Computed values

* amorphous HfO$_2$ with 6.7×10¹⁴ OH/cm², reaction O-H* + Hf(MeCp)2Me(OMe) → O-Hf(MeCp)2Me* + MeOH (Hf(MeCp)2Me(OMe) = methoxo(methyl)bis(methylcyclopentadienyl)hafnium) at a full inhibitor layer of butanethiol (bound by BuSH + OH* → C4H9S* + H2O; 3.3 per nm²), 1.19 nm² supercell, gas pressure 10 Pa: transition-state theory on ωB97M-V//r2SCAN+rVV10 (remark: not checked against measurements; a surface atom is drawn up, over an unknown barrier; an unconfirmed saddle; one patch of a glass that a learned potential made; with estimated vibrations) log10 of the forward rate constant from the adsorbed state (s⁻¹) at 250 °C -5.3
* amorphous SiO$_2$ with 4.1×10¹⁴ OH/cm², reaction [C2H3O2]* + Hf(NMe2)4 → NMe2* + [C2H3O2]Hf(NMe2)3 (Hf(NMe2)4 = tetrakis(dimethylamido)hafnium) at a full inhibitor layer of acetic acid (bound by AcOH + OH* → C2H3O2* + H2O; 3.4 per nm²), less one molecule per cell,, 1.45 nm² supercell, gas pressure 10 Pa: transition-state theory on HSE06-D3(BJ)//r2SCAN+rVV10 (remark: not checked against measurements; an unconfirmed saddle; one patch of a glass that a learned potential made; the slab has a lower form; with estimated vibrations) log10 of the forward rate constant from the adsorbed state (s⁻¹) at 250 °C 8.8
* bare W(110) slab, reaction [C5H4N]* + Hf(MeCp)2Me(OMe) → Me* + [C5H4N]Hf(MeCp)2(OMe)* (Hf(MeCp)2Me(OMe) = methoxo(methyl)bis(methylcyclopentadienyl)hafnium) at a full inhibitor layer of pyridine (bound by pyridine → C5H4N* + ½ H2; 4.7 per nm²), 1.48 nm² supercell, gas pressure 10 Pa: transition-state theory on optB88-vdW//r2SCAN+rVV10 (remark: not checked against measurements; from a constrained structure, not a true saddle; with estimated vibrations) log10 of the forward rate constant from the adsorbed state (s⁻¹) at 250 °C -31.8
* bare Ru(0001) slab, reaction [C4H9S]* + Hf(NO3)4 → NO3* + [C4H9S]Hf(NO3)3 at a full inhibitor layer of butanethiol (bound by BuSH → C4H9S* + ½ H2; 5.7 per nm²), less one molecule per cell,, 1.57 nm² supercell, gas pressure 10 Pa: transition-state theory on rev-vdW-DF2//r2SCAN+rVV10 (remark: not checked against measurements; from a constrained structure, not a true saddle; the adsorbed precursor is ionized, so this holds only at about one per cell; the top may be a constrained point on the way into the layer; with estimated vibrations) log10 of the forward rate constant from the adsorbed state (s⁻¹) at 250 °C 0.5